Simulation summary

Q: What does DFT-PBEsol give for a single Os adatom at an A-type step on Os(0001)?
A: The energy at the step's foot relative to the terrace is -1.635 eV.

Task: estimate the RPBE result for a single Cu adatom at an A step (with a square microfacet), with Zn in every second site of its edge, of Cu(111) (remark: the added element's arrangement is assumed).
Answer: energy at the step's foot relative to the terrace -0.504 eV

Task: estimate the r²SCAN+rVV10 result for a single Au adatom at an A step (with a square microfacet) of Au(111).
Answer: energy at the step's foot relative to the terrace -0.792 eV

Q: What does RPBE give for a single W adatom at an A step (with a square microfacet) of Al(111) (remark: the adatom is metastable, as it's lower once it enters or rearranges the surface)?
A: The energy at the step's foot relative to the terrace is -1.699 eV.

Task: estimate the RPBE result for a single Ru atom adsorbed at an A-type, square-microfaceted step of Ag(111) (remark: the adatom is metastable, as it's lower once it enters or rearranges the surface).
Answer: energy at the step's foot relative to the terrace -0.709 eV

Q: What does r²SCAN+rVV10 give for a single Ir adatom at an A step (with a square microfacet), with Ti in every second site of its edge, of Ir(111) (remark: the added element's arrangement is assumed)?
A: The energy at the step's foot relative to the terrace is -1.738 eV.

Q: What does RPBE give for a homoepitaxial Mo adatom at a close-packed step of Mo(110), Al solute atoms sitting in every other site of the step edge (remark: the adatom is metastable, as it's lower once it enters or rearranges the surface; the added element's arrangement is assumed)?
A: The energy at the step's foot relative to the terrace is -0.554 eV.

Q: What does RPBE give for a single Rh adatom at a B step (with a triangular microfacet) of Rh(111)?
A: The energy at the step's foot relative to the terrace is -0.818 eV.